Calculated properties

According to GGA-PBEsol, the (110) face of tetragonal Fe₅Pt₃PdNi in P4mm (5.6 Å thick) has a net magnetic moment μ of 1.72 μB/atom. According to r²SCAN, In_{Zn} (site 4 of 4) in trigonal Mg₄Zn₄S₅Se₃ in P3m1 (substitution level 1/12) has a computed max. energy gap near E_F of 2.124 eV and a computed energy of the lowest unoccupied state relative to the highest occupied state of 0.000 eV.